Simulation summary

BN in P6₃/mmc, NiAs-type input structure | rev-vdW-DF2 | D_calc 3.788 g/cc | average nearest-neighbour interatomic distance 1.759 Å | unit cell dimension a 2.498 Å | c-axis lattice parameter 4.025 Å | d_min(B–any atom) 1.759 Å [measured: BN (zinc blende (c-BN), F-43m): density 3.47 g/cm³]